DFT results

An O atom (bonded to 3 In and 1 Ga at 1.91 to 2.44 Å) in amorphous multicomponent oxide with In, Ga and Zn cations in a mole ratio of 2:3:1 (defect-free, quenched sample 8) was studied in r2SCAN with semicore states (remark: such values missed their lab check; a learned potential made the glass), where its ¹⁷O C_Q equals 3.07 MHz.